Simulation summary

At the GGA-PBEsol level, Zn3Sn2S3Se2 [R3m] (at 2 GPa) (remark: doubtful: differences from other cells or methods may come from unequal k-meshes, smearings or other settings; without LO-TO splitting) shows an ω_max(Γ) of 257 cm-1.